## α-cristobalite SiO2(101) with 4.9 single silanols per nm², band of the O-C stretch of CH3 bonded to O (the 2nd highest in wavenumber of 3 such; one mode per cell) at the reacting site before the step O-Hf(OMe)3* → O-HfH(OMe)2* + H2C=O (earlier: Hf(OMe)4 monomer binds at O-H and loses OMe as MeOH), 1.6 nm² cell
r2SCAN+rVV10 results
remark: not checked against measurements
infrared intensity (per cell, field normal to the surface): 50 km/mol